Simulation summary

We ran HSE06 on Cs$_{2}$TiTeO$_{6}$ in Fm$\bar{3}$m, No. 225 and found that its volume is 13.3 Å³/atom.